{"compound": "KLiMnO3", "space_group": "C2/m", "method": "r²SCAN+U", "net magnetic moment [μB per atom]": 0.0}
{"compound": "FeNi2Zn", "space_group": "I4/mmm, tetragonal", "method": "r²SCAN", "net magnetic moment [μB per atom]": 1.0}
{"compound": "Ni2(PO4)F", "space_group": "I41/amd, tetragonal", "method": "r²SCAN+U", "calculated least direct gap [eV]": 3.86}
{"compound": "RbLuAlF7", "space_group": "Cmcm, orthorhombic", "method": "r²SCAN", "volume [Å³ per atom]": 14}
{"compound": "Ag3Bi3Sn2Se8", "space_group": "C2/m", "method": "r²SCAN+rVV10", "net magnetic moment [μB per atom]": 0.0}
{"compound": "Tl3Fe2Br2Cl7", "space_group": "C2/m, monoclinic", "method": "r²SCAN+U+rVV10", "calculated band gap [eV]": 1.7}
{"compound": "vanadium(II) bromide (VBr2)", "space_group": "P-3m1, trigonal", "method": "r²SCAN+rVV10", "lead of parallel spins with both orders on one structure [meV per magnetic atom]": -50.6, "change of the lead of parallel spins for each 1% more volume [meV per magnetic atom]": 2.14, "excess volume of parallel spins over the opposed order [%]": 2.08, "size of the moments with parallel spins over that in the opposed order": 1.02, "size of the change in the lead of parallel spins for 1% more volume [meV per magnetic atom]": 2.14, "size of the change of volume that would bring the two orders level [%]": 16.2}
{"compound": "V3GaH2", "space_group": "Ama2, orthorhombic", "method": "r²SCAN", "net magnetic moment [μB per atom]": 0.0}
{"compound": "RbCuSe", "space_group": "P63/mmc", "method": "optB86b-vdW", "calculated band gap [eV]": 0.2}
{"compound": "Ar2LuInF6", "space_group": "Fm-3m, cubic", "method": "HSE06", "calculated least direct gap [eV]": 7.77}
{"compound": "Lu2O2IBr", "space_group": "P21/m", "method": "HSEsol", "volume [Å³ per atom]": 22}
{"compound": "Ti2NiP2", "space_group": "P21/m", "method": "PBEsol", "formation energy [eV per atom]": -1.1}